* ZrTe2 (space group P-3m1): vdW-DF-cx cell volume per atom 28.9 Å³/atom